Computed values

Task: estimate the rev-vdW-DF2//r²SCAN+rVV10 result for SnCl4 adsorbed on dried amorphous SiO2, with strained, exposed Si and 1.4 free OH per nm² (1.45 nm² cell) (remark: not checked against measurements; one patch of a glass that a learned potential made; the slab has a lower form).
Answer: E$_{ads}$ of the molecule (negative = bound) -0.70 eV

Task: estimate the r²SCAN+rVV10 result for TiCl4 adsorbed on clean TiN(100) surface (surface cell area 1.16 nm²) (remark: not checked against measurements).
Answer: E$_{ads}$ of the molecule (negative = bound) -4.39 eV

Q: What does r²SCAN+rVV10 give for 1-hexyne adsorbed on W (110), bare (surface cell area 1.13 nm²)?
A: The E$_{ads}$ of the molecule (negative = bound) is -5.16 eV.

Q: What does r²SCAN+rVV10 give for bis(ethylcyclopentadienyl)ruthenium adsorbed on a full inhibitor layer of aniline (bound by aniline → C6H6N* + ½ H2; 1.9 per nm²), less one molecule per cell, on bare Ru(0001) (1.57 nm² cell) (remark: not checked against measurements)?
A: The E$_{ads}$ of the molecule (negative = bound) is -1.99 eV.

Task: estimate the optB88-vdW//r²SCAN+rVV10 result for MoCl5 adsorbed on a full inhibitor layer of hexafluoroacetylacetone (enol) (bound by Hhfac + NH2* → C5HO2F6* + NH3; 1.7 per nm²), less one molecule per cell, on amorphous Si$_{3}$N$_{4}$ surface with 4.3 NH$_{2}$ nm⁻² and 4.3 NH nm⁻² (surface cell area 1.16 nm²) (remark: not checked against measurements; one patch of a glass that a learned potential made; the slab has a lower form).
Answer: E$_{ads}$ of the molecule (negative = bound) -1.33 eV